Relaxed structures from a DFT study of interstitial Re in Al6Re (Cmcm)

They can include metastable forms and reference structures, such as a clean host or a free molecule. Learned potentials proposed many of the starting structures, and made any amorphous part.

A periodic cell (Al192Re33), relaxed in r2SCAN:
225
Lattice="0 -13.1459 -8.9986 0 13.1459 -8.9986 15.1801 0 8.9986" pbc="T T T"
Al 1.369 1.382 -15.761
Re 0.018 -3.005 -15.743
Al 0.013 -0.873 -14.388
Al 5.097 0.046 -13.573
Al 1.337 -3.318 -13.502
Al 2.452 0.046 -13.515
Al 1.326 3.262 -13.502
Al 0.011 -5.704 -12.572
Al 3.765 -2.407 -12.646
Al 0.004 0.87 -12.575
Al 3.741 4.183 -12.606
Al 6.19 -1.331 -11.588
Al 8.958 -1.319 -11.578
Al 5.146 1.977 -11.456
Al 5.157 -4.665 -11.398
Al 1.384 -1.36 -11.281
Re 3.809 -0.27 -11.29
Re 7.581 3.115 -11.259
Al 1.368 5.223 -11.252
Al 1.366 -7.923 -11.248
Al 2.422 -4.635 -11.213
Re 0.004 -3.558 -11.244
Al 2.416 1.925 -11.227
Re 0.001 3.016 -11.243
Re 3.786 6.301 -11.249
Al 7.569 0.78 -10.33
Al 3.887 -2.434 -9.957
Al -0.001 -5.681 -9.887
Al 0.016 0.884 -9.89
Al 3.9 4.12 -9.931
Al 0.009 7.468 -9.88
Al 7.606 -1.701 -9.249
Al 5.07 0.128 -9.125
Al 1.33 -9.835 -8.995
Al 2.467 -6.568 -8.987
Al 5.131 -6.45 -8.993
Al 6.172 -3.787 -8.964
Al 9.023 -3.774 -8.95
Al 1.329 -3.196 -9.01
Al 2.471 -0.062 -9.001
Al 12.668 -0.065 -8.986
Al 8.891 2.761 -8.966
Al 1.327 3.353 -9.008
Al 2.475 6.526 -8.998
Al 5.151 6.616 -9.024
Al 1.329 9.88 -8.997
Al 9.929 0.095 -8.888
Al 6.234 2.698 -8.942
Al 7.565 5.065 -8.847
Al 3.781 -10.705 -8.102
Al -0.001 -7.412 -8.072
Al 7.58 -7.438 -8.124
Al 3.68 -4.112 -8.067
Al 11.508 -4.139 -8.063
Al 15.172 -0.858 -8.075
Al 11.45 2.39 -8.085
Al 0.004 5.715 -8.078
Al 3.786 8.967 -8.116
Al 3.668 2.464 -8.033
Re 7.246 0.32 -7.898
Al 5.309 -1.791 -7.003
Re 7.61 -2.943 -6.858
Al 5.215 4.631 -6.937
Al 9.983 4.616 -6.932
Re 3.79 -12.845 -6.77
Al 5.16 -8.456 -6.826
Al 10.005 -1.864 -6.847
Re 3.842 0.3 -6.756
Al 13.841 1.372 -6.753
Re 7.601 3.478 -6.804
Re 3.818 6.838 -6.77
Al 1.389 7.934 -6.774
Al 6.229 7.94 -6.77
Al 8.956 7.954 -6.797
Al 2.432 11.226 -6.751
Al 5.161 11.234 -6.796
Re 0.001 -9.559 -6.745
Re 7.587 -9.555 -6.742
Al 2.421 -8.464 -6.731
Re 3.79 -6.26 -6.733
Re 11.399 -6.282 -6.736
Al 1.352 -5.192 -6.747
Al 2.469 -1.91 -6.721
Al 12.77 -1.937 -6.697
Re 11.475 0.279 -6.71
Al 1.358 1.354 -6.749
Al 2.435 4.654 -6.711
Al 12.74 4.657 -6.734
Al 6.234 -5.177 -6.62
Al 8.962 -5.201 -6.641
Al 9.111 1.362 -6.519
Al 6.059 1.561 -6.125
Al 7.613 5.784 -5.736
Al 7.607 -0.783 -5.536
Al 3.805 -10.697 -5.426
Al -0.001 -7.424 -5.392
Al 7.596 -7.378 -5.438
Al 3.821 -4.098 -5.417
Al 11.378 -4.136 -5.398
Al -0.001 -0.867 -5.385
Al 11.425 2.437 -5.396
Al 0.012 5.709 -5.394
Al 3.822 8.961 -5.425
Al 3.699 2.417 -5.333
Al 6.23 -9.663 -4.517
Al 8.947 -9.695 -4.505
Al 5.107 -6.613 -4.506
Al 10.076 -6.6 -4.499
Al 2.456 -6.491 -4.491
Al 12.727 -6.539 -4.494
Al 1.325 -3.3 -4.499
Al 13.863 -3.298 -4.491
Al 8.911 -3.198 -4.532
Al 6.258 -3.103 -4.531
Al 5.102 -0.231 -4.464
Al 10.089 -0.063 -4.474
Al 2.46 0.009 -4.501
Al 12.744 0.006 -4.472
Al 1.3 3.285 -4.487
Al 8.922 3.35 -4.506
Al 13.861 3.319 -4.487
Al 5.159 6.456 -4.535
Al 10.033 6.532 -4.534
Al 2.485 6.599 -4.504
Al 12.702 6.581 -4.508
Al 6.255 9.839 -4.546
Al 8.92 9.826 -4.537
Al 6.272 3.579 -4.448
Al 7.568 -11.981 -3.946
Al 7.556 0.952 -3.653
Al 7.582 7.443 -3.711
Al 11.418 -8.989 -3.558
Al 7.588 -5.668 -3.574
Al 11.41 -2.424 -3.566
Al 3.768 4.176 -3.556
Al 11.389 4.155 -3.573
Al 15.163 7.452 -3.571
Al 11.398 10.759 -3.609
Al 3.75 -2.466 -3.507
Al 10.005 -11.171 -2.355
Al 10.023 8.49 -2.375
Al 8.976 -7.855 -2.281
Al 6.209 -7.846 -2.297
Re 11.399 -6.837 -2.251
Al 5.184 -4.646 -2.256
Al 10.004 -4.644 -2.253
Re 7.594 -3.533 -2.271
Al 5.169 1.941 -2.311
Al 10.01 1.935 -2.26
Re 11.39 6.304 -2.258
Al 12.741 -11.222 -2.187
Al 13.809 -7.926 -2.241
Al 2.42 -4.645 -2.203
Al 12.758 -4.637 -2.233
Al 6.223 -1.352 -2.187
Al 13.823 -1.353 -2.245
Al 1.353 -1.343 -2.233
Al 8.962 -1.344 -2.238
Re 3.789 -0.27 -2.247
Re 11.391 -0.27 -2.237
Al 2.421 1.933 -2.234
Al 12.755 1.939 -2.231
Re 7.594 3.042 -2.231
Al 6.195 5.218 -2.169
Al 8.984 5.207 -2.248
Al 13.812 5.223 -2.245
Re 3.785 6.311 -2.244
Al 12.755 8.514 -2.222
Re 7.584 9.625 -2.208
Re 15.173 9.597 -2.246
Re 11.32 12.885 -2.226
Al 7.602 7.337 -1.065
Al 7.595 0.861 -0.953
Al 11.31 -8.971 -0.871
Al 11.39 -2.406 -0.895
Al 3.804 4.197 -0.877
Al 11.378 4.189 -0.888
Al 11.253 10.726 -0.909
Al 7.6 -5.636 -0.777
Al 3.797 -2.372 -0.848
Al 13.854 -9.794 -0.002
Al 12.71 -6.583 0.003
Al 10.031 -6.543 -0.02
Al 6.26 -3.281 -0.014
Al 13.853 -3.274 0.006
Al 8.924 -3.248 -0.017
Al 2.45 0.015 -0.009
Al 10.049 0.018 0.004
Al 12.72 0.016 0.005
Al 5.127 0.067 -0.01
Al 6.259 3.259 0.004
Al 8.913 3.291 0.003
Al 13.849 3.295 0.005
Al 12.715 6.571 0.004
Al 10.05 6.663 -0.002
Al 13.851 9.927 -0.012
Al 11.389 -4.15 0.908
Al 7.582 -0.816 0.947
Al 15.178 -0.847 0.934
Al 11.383 2.427 0.89
Re 11.363 -6.296 2.233
Al 13.794 -5.196 2.249
Re 7.589 -2.987 2.229
Al 10.012 -1.905 2.241
Al 10.015 4.683 2.183
Re 15.168 -2.99 2.257
Al 12.748 -1.911 2.269
Re 11.382 0.301 2.254
Al 6.221 1.388 2.273
Al 8.953 1.387 2.264
Al 13.802 1.38 2.255
Re 15.171 3.573 2.257
Al 12.761 4.666 2.252
Al 13.834 7.936 2.262
Al 11.369 -4.173 3.6
Al 11.374 2.47 3.567
Al 7.588 -0.947 3.693
Al 13.843 -3.283 4.506
Al 12.707 0.033 4.522
Al 10.068 0.085 4.461
Al 13.839 3.275 4.508
Al 15.17 0.868 5.434
Al 13.776 -1.352 6.763
Re 15.174 3.014 6.758
Al 15.152 0.887 8.122

A periodic cell (Al192Re33), relaxed in r2SCAN:
225
Lattice="0 -13.1459 -8.9986 0 13.1459 -8.9986 15.1801 0 8.9986" pbc="T T T"
Re 0.012 -3.021 -15.779
Al 1.374 1.358 -15.761
Al 0.002 -0.867 -14.442
Al 1.338 -3.253 -13.504
Al 2.467 -0.02 -13.493
Al 5.127 -0.02 -13.496
Al 1.345 3.234 -13.495
Al 0.013 -5.627 -12.724
Al 3.798 -2.43 -12.576
Al 0.019 0.802 -12.563
Al 7.567 0.876 -12.578
Al 3.78 4.149 -12.569
Al 1.369 -7.941 -11.303
Al 8.936 -1.342 -11.26
Al 2.43 -4.666 -11.25
Al 5.172 -4.659 -11.234
Re 0.007 -3.586 -11.249
Al 1.383 -1.393 -11.222
Al 6.218 -1.368 -11.233
Re 3.803 -0.293 -11.239
Al 2.452 1.902 -11.242
Al 5.168 1.919 -11.236
Re 0.041 2.933 -11.227
Re 7.58 3.009 -11.235
Al 1.289 5.217 -11.235
Re 3.747 6.283 -11.225
Al 2.061 8.21 -11.024
Al 0.004 -5.774 -9.97
Al 3.791 -2.422 -9.886
Al 0.02 0.826 -9.887
Al 7.594 0.875 -9.888
Al 3.761 4.164 -9.879
Al 1.356 10.063 -9.06
Al 1.336 -9.807 -8.998
Al 2.469 -6.606 -9
Al 5.135 -6.592 -8.986
Al 1.336 -3.361 -8.99
Al 6.262 -3.278 -8.985
Al 8.914 -3.241 -8.988
Al 2.478 -0.029 -8.992
Al 5.136 -0.009 -8.988
Al 10.043 -0.018 -8.989
Al 12.692 0.012 -9
Al 1.346 3.237 -8.973
Al 6.259 3.287 -8.987
Al 8.921 3.298 -8.99
Al 5.094 6.57 -8.992
Al 2.414 6.579 -8.901
Re 0.12 7.835 -8.782
Al -0.001 -0.989 -8.174
Al 3.795 -10.727 -8.076
Al 7.612 -7.44 -8.072
Al 3.811 -4.181 -8.099
Al 7.592 -0.86 -8.069
Al 15.149 -0.874 -8.099
Al 3.814 2.403 -8.083
Al 11.387 2.416 -8.089
Al 7.585 5.7 -8.09
Al 3.786 8.985 -8.068
Al 0.007 -7.405 -8.017
Al 11.327 -4.088 -8.031
Al 0.02 5.573 -8.002
Re 0.007 -9.589 -6.756
Al 1.413 -5.253 -6.802
Al 2.442 -1.941 -6.825
Re 11.395 0.269 -6.752
Al 1.397 1.341 -6.771
Al 8.97 1.358 -6.75
Al 13.817 1.354 -6.788
Al 8.972 7.941 -6.756
Re 3.79 -12.874 -6.746
Re 7.598 -9.577 -6.738
Al 2.428 -8.489 -6.708
Al 5.17 -8.503 -6.736
Re 3.816 -6.296 -6.736
Re 11.369 -6.284 -6.732
Al 6.22 -5.202 -6.717
Al 8.951 -5.206 -6.746
Re 0.003 -3.059 -6.694
Re 7.591 -3.003 -6.737
Al 5.177 -1.933 -6.722
Al 10.012 -1.918 -6.71
Al 12.762 -1.932 -6.743
Re 3.808 0.263 -6.744
Al 6.231 1.361 -6.734
Re 0 3.506 -6.713
Re 7.608 3.564 -6.734
Al 2.455 4.616 -6.691
Al 5.195 4.632 -6.739
Al 10.025 4.644 -6.739
Al 12.768 4.654 -6.733
Re 3.862 6.837 -6.703
Al 6.245 7.94 -6.747
Al 2.436 11.213 -6.731
Al 5.178 11.223 -6.745
Al 1.451 7.894 -6.606
Al 0.034 -0.775 -5.524
Al 3.801 -10.736 -5.393
Al 7.585 -7.444 -5.384
Al 11.388 -4.164 -5.377
Al 3.771 -4.127 -5.417
Al 7.599 -0.871 -5.385
Al 3.82 2.39 -5.391
Al 11.392 2.402 -5.407
Al 7.63 5.709 -5.405
Al 3.827 8.989 -5.396
Al 0.006 -7.546 -5.219
Al 0.02 5.483 -5.153
Al 8.919 -9.89 -4.491
Al 6.256 -9.846 -4.485
Al 2.439 -6.579 -4.484
Al 5.096 -6.566 -4.466
Al 10.042 -6.567 -4.485
Al 12.707 -6.614 -4.508
Al 6.267 -3.294 -4.485
Al 8.918 -3.299 -4.487
Al 13.866 -3.251 -4.509
Al 2.471 -0.029 -4.492
Al 5.134 -0.014 -4.486
Al 10.066 0.013 -4.491
Al 12.734 0.019 -4.495
Al 13.852 3.14 -4.544
Al 1.357 3.165 -4.484
Al 6.274 3.3 -4.481
Al 8.923 3.274 -4.486
Al 2.504 6.527 -4.488
Al 5.161 6.542 -4.47
Al 10.088 6.62 -4.475
Al 12.762 6.575 -4.536
Al 8.912 9.784 -4.504
Al 6.271 9.888 -4.486
Al 1.414 -2.952 -4.442
Al 11.246 10.861 -3.709
Al 11.378 -9.008 -3.588
Al 7.555 -5.711 -3.566
Al 3.868 -2.421 -3.558
Al 11.389 -2.407 -3.597
Al 7.597 0.871 -3.573
Al 3.803 4.136 -3.579
Al 11.32 4.174 -3.604
Al 7.6 7.415 -3.558
Al 12.565 8.774 -2.562
Al 13.651 4.829 -2.436
Al 13.822 -7.939 -2.306
Re 11.391 -6.856 -2.259
Al 12.759 -4.66 -2.274
Al 8.967 -1.369 -2.253
Al 12.761 1.902 -2.258
Re 15.113 9.613 -2.319
Al 10.005 -11.206 -2.218
Al 12.756 -11.218 -2.231
Al 6.199 -7.936 -2.226
Al 8.953 -7.937 -2.249
Al 10.013 -4.655 -2.235
Al 5.065 -4.626 -2.238
Re 7.595 -3.568 -2.24
Al 6.238 -1.357 -2.227
Al 13.814 -1.383 -2.227
Al 1.361 -1.325 -2.211
Re 3.808 -0.267 -2.236
Re 11.391 -0.285 -2.242
Al 2.431 1.916 -2.219
Al 5.181 1.922 -2.237
Al 10.028 1.931 -2.212
Re 0.006 3 -2.24
Re 7.609 3.011 -2.236
Al 6.232 5.201 -2.221
Al 9 5.233 -2.234
Re 3.8 6.285 -2.242
Re 11.53 6.344 -2.236
Al 9.967 8.458 -2.206
Re 7.588 9.574 -2.239
Re 11.361 12.898 -2.241
Al 14.447 7.155 -2.019
Al 11.348 10.717 -0.972
Al 11.389 -8.989 -0.908
Al 7.567 -5.701 -0.894
Al 3.817 -2.433 -0.919
Al 11.406 -2.43 -0.908
Al 0.004 0.907 -0.864
Al 7.605 0.878 -0.889
Al 3.804 4.146 -0.901
Al 7.608 7.446 -0.873
Al 11.416 4.215 -0.85
Al 13.775 9.896 -0.057
Al 13.855 -9.819 -0.004
Al 10.052 -6.594 -0.006
Al 12.718 -6.591 -0.017
Al 13.854 -3.37 0.004
Al 6.265 -3.292 0.005
Al 8.926 -3.262 0.005
Al 2.473 -0.03 0.01
Al 5.13 0.005 0.008
Al 10.059 -0.042 0.008
Al 12.722 0.009 -0.002
Al 13.86 3.163 0.025
Al 6.269 3.284 0.014
Al 8.933 3.331 0.002
Al 10.122 6.575 0.001
Al 12.825 6.817 0.061
Al 11.373 -4.165 0.908
Al 7.585 -0.865 0.92
Al 11.374 2.391 0.879
Re 11.376 -6.3 2.245
Al 13.788 -5.256 2.167
Al 12.738 -1.933 2.167
Re 11.379 0.274 2.248
Al 13.799 1.33 2.243
Al 8.957 1.365 2.219
Re 7.602 -3.004 2.259
Al 10.013 -1.928 2.316
Al 6.22 1.363 2.267
Al 12.754 4.641 2.26
Al 10.016 4.654 2.266
Al 13.796 7.909 2.332
Al 11.453 -4.163 3.612
Al 7.607 -0.868 3.609
Al 11.389 2.427 3.564
Al 15.178 -5.09 4.542
Al 13.791 -2.859 4.506
Al 12.727 -0.033 4.496
Al 10.042 0.118 4.506
Al 13.832 3.184 4.514
Al 15.176 0.828 5.46
Al 13.785 -1.319 6.822

A periodic cell (Al192Re33), relaxed in r2SCAN:
225
Lattice="0 -13.1459 -8.9986 0 13.1459 -8.9986 15.1801 0 8.9986" pbc="T T T"
Al 1.394 1.314 -15.744
Al 0.003 -0.872 -14.444
Al 1.333 -3.377 -13.478
Al 2.469 0.005 -13.475
Al 5.122 -0.005 -13.473
Al 1.333 3.199 -13.508
Al 3.79 -2.428 -12.595
Al 7.595 0.866 -12.593
Al 3.785 4.103 -12.534
Al 1.518 -8.058 -11.528
Al 1.364 -1.4 -11.296
Al 6.221 -1.391 -11.294
Al 1.364 5.193 -11.297
Re 3.79 6.274 -11.253
Al 8.972 -1.373 -11.223
Re 3.791 -0.304 -11.223
Al 2.424 1.898 -11.206
Al 5.157 1.9 -11.214
Re 7.581 2.991 -11.227
Re 0.024 9.578 -11.249
Al 2.433 -4.678 -11.097
Al 5.167 -4.654 -11.128
Al 0.021 7.427 -9.954
Al 0.012 -5.765 -9.919
Al 3.798 -2.477 -9.912
Al 0.003 0.843 -9.907
Al 7.581 0.819 -9.917
Al 3.782 4.237 -9.787
Al 1.293 3.246 -9.061
Al 1.353 -9.473 -8.994
Al 2.462 -6.743 -9.021
Al 5.113 -6.653 -9.014
Al 6.277 -3.257 -8.982
Al 8.929 -3.314 -8.978
Al 1.307 -3.247 -8.98
Al 2.434 -0.182 -8.997
Al 5.151 -0.154 -8.986
Al 10.051 0.031 -8.975
Al 12.709 -0.005 -8.964
Al 6.265 3.21 -9.018
Al 8.902 3.23 -8.951
Al 2.452 6.599 -9.028
Al 5.118 6.606 -9.017
Al 1.369 9.921 -9.018
Al 3.769 2.135 -8.419
Al 15.153 -0.967 -8.205
Al 3.794 8.994 -8.188
Al 3.746 -10.805 -8.137
Al 7.612 -7.434 -8.055
Al 11.39 -4.152 -8.061
Al 11.413 2.427 -8.061
Al 7.6 5.674 -8.101
Al 3.786 -4.184 -8.047
Al 7.624 -0.864 -8.041
Al 2.387 4.62 -7.072
Al 5.157 4.611 -7.051
Al 1.348 1.317 -6.936
Al 1.356 7.95 -6.862
Al 6.228 7.945 -6.858
Re 3.791 -6.324 -6.753
Al 2.405 -1.995 -6.768
Al 5.173 -2.001 -6.762
Al 12.754 -1.923 -6.762
Al 6.205 1.318 -6.827
Re 0.007 3.558 -6.773
Re 3.811 -12.898 -6.71
Re 7.597 -9.584 -6.72
Al 2.432 -8.517 -6.654
Al 5.168 -8.511 -6.723
Re 11.386 -6.295 -6.732
Al 1.39 -5.194 -6.703
Al 6.202 -5.21 -6.736
Al 8.958 -5.216 -6.718
Re 7.597 -3.017 -6.735
Re 15.17 -3.025 -6.734
Al 10.009 -1.929 -6.726
Re 3.787 0.179 -6.744
Re 11.367 0.278 -6.724
Al 13.78 1.328 -6.679
Al 8.941 1.37 -6.673
Re 7.518 3.554 -6.707
Al 9.974 4.644 -6.74
Al 12.726 4.632 -6.659
Re 3.783 6.811 -6.688
Al 8.961 7.925 -6.701
Al 2.397 11.221 -6.679
Al 5.192 11.227 -6.726
Al 3.754 2.508 -5.803
Al 3.806 9.103 -5.547
Al 3.806 -10.72 -5.436
Al 7.589 -7.444 -5.384
Al 11.38 -4.162 -5.381
Al 7.504 -0.884 -5.354
Al 0.083 -0.786 -5.381
Al 11.343 2.402 -5.366
Al 0.083 5.695 -5.405
Al 7.463 5.719 -5.4
Al 3.798 -4.224 -5.25
Al 3.788 4.983 -4.724
Al 1.249 3.13 -4.598
Al 6.254 -9.873 -4.479
Al 8.923 -9.856 -4.475
Al 2.463 -6.603 -4.5
Al 5.125 -6.606 -4.5
Al 10.047 -6.582 -4.484
Al 12.697 -6.628 -4.5
Al 1.355 -3.293 -4.499
Al 6.231 -3.311 -4.503
Al 8.909 -3.266 -4.482
Al 13.851 -3.256 -4.473
Al 10.052 -0.068 -4.485
Al 12.707 -0.033 -4.479
Al 13.833 3.228 -4.508
Al 8.867 3.364 -4.472
Al 10.056 6.507 -4.498
Al 12.714 6.561 -4.483
Al 6.257 9.773 -4.485
Al 8.922 9.875 -4.477
Al 5.074 0.54 -4.44
Al 2.413 0.571 -4.425
Al 6.126 3.196 -4.367
Al 2.378 7.086 -4.445
Al 5.225 7.054 -4.438
Al 3.77 -1.776 -4.314
Al 15.176 7.491 -3.655
Al 11.391 -9.006 -3.551
Al 7.586 -5.701 -3.578
Al 15.061 -5.706 -3.578
Al 11.379 -2.447 -3.551
Al 15.168 0.822 -3.589
Al 7.644 0.903 -3.573
Al 11.38 4.148 -3.567
Al 11.401 10.732 -3.562
Al 7.711 7.432 -3.548
Re 3.427 2.952 -3.37
Al 1.41 -1.348 -2.399
Al 6.18 -1.321 -2.419
Al 13.85 -7.902 -2.294
Al 2.434 -4.657 -2.276
Al 5.156 -4.663 -2.279
Re 7.562 -3.556 -2.251
Re 3.79 -0.185 -2.274
Re 15.174 2.981 -2.271
Al 6.22 5.165 -2.325
Al 13.813 5.2 -2.264
Re 3.818 6.236 -2.347
Al 12.772 8.496 -2.269
Al 10.014 -11.232 -2.244
Al 6.209 -7.951 -2.238
Al 8.936 -7.933 -2.221
Re 11.355 -6.854 -2.239
Al 9.992 -4.652 -2.24
Al 12.737 -4.664 -2.219
Re 15.172 -3.585 -2.213
Al 8.94 -1.364 -2.215
Al 13.803 -1.39 -2.212
Re 11.383 -0.297 -2.228
Al 10.043 1.917 -2.243
Al 12.751 1.905 -2.24
Re 0.023 3.02 -2.214
Re 7.678 3.013 -2.195
Al 8.977 5.226 -2.181
Re 11.401 6.292 -2.233
Al 10.041 8.504 -2.225
Re 7.604 9.575 -2.221
Re 11.39 12.87 -2.216
Al 12.768 -11.206 -2.109
Al 5.308 1.927 -1.999
Al 2.167 1.688 -1.63
Al 3.818 -2.497 -1.219
Al 3.829 4.069 -1.033
Al 11.298 -8.976 -0.885
Al 7.564 -5.679 -0.884
Al 11.378 -2.432 -0.874
Al 7.626 0.851 -0.884
Al 11.396 4.161 -0.879
Al 7.583 7.431 -0.882
Al 11.395 10.729 -0.877
Al 15.123 -11.774 -0.196
Al 13.782 -9.529 -0.024
Al 12.713 -6.624 0.014
Al 10.045 -6.541 0.019
Al 8.906 -3.298 0.01
Al 13.844 -3.345 0.03
Al 6.237 -3.235 -0.018
Al 5.127 -0.062 0.012
Al 10.063 -0.023 0.03
Al 12.708 0.023 0.016
Al 8.948 3.281 0.043
Al 13.836 3.259 -0.006
Al 6.293 3.35 0.043
Al 10.067 6.589 0.022
Al 12.723 6.6 0.01
Al 13.866 9.79 0.012
Al 2.48 -0.258 0.085
Al 11.38 -4.162 0.945
Al 7.596 -0.864 0.944
Al 15.128 -0.879 0.93
Al 11.391 2.421 0.935
Al 15.146 5.717 0.899
Al 15.161 -7.333 1.068
Re 15.171 -9.624 2.209
Al 12.768 4.651 2.248
Re 11.38 -6.305 2.269
Al 13.799 -5.202 2.315
Re 7.596 -3.014 2.26
Re 15.169 -3 2.275
Al 10.019 -1.934 2.266
Al 12.753 -1.922 2.283
Re 11.381 0.278 2.273
Al 6.217 1.359 2.255
Al 8.958 1.352 2.291
Al 13.795 1.368 2.28
Al 10.027 4.646 2.263
Al 13.806 7.926 2.312
Al 11.389 -4.176 3.638
Al 7.586 -0.899 3.63
Al 11.385 2.415 3.618
Al 15.176 -7.563 3.716
Al 13.858 -3.232 4.522
Al 10.064 -0.011 4.527
Al 12.728 -0.023 4.524
Al 13.842 3.29 4.523
Al 15.059 0.768 5.674
Al 13.82 -1.382 6.819
